Computed values

ωB97M-V//r²SCAN+rVV10 gives the etch reaction ScF3(s) + CH4(g) → ScF2(CH3)(g) + HF(g) of bulk ScF3 in Pm-3m (remark: only r2SCAN+rVV10 has a lab check's verdict) an energy change of the overall reaction per etched atom of 6.35 eV.
DFT-PBEsol predicts that hexagonal wurtzite AlN (film orientation (0001), biaxial strain 0%, domain state: single) (remark: not checked against measurements) has an elastic constant C$_{11}$ of 378 GPa, an elastic constant C$_{12}$ of 136 GPa, an elastic constant C$_{13}$ of 107 GPa, an elastic constant C$_{33}$ of 354 GPa and an elastic constant C$_{44}$ of 111 GPa.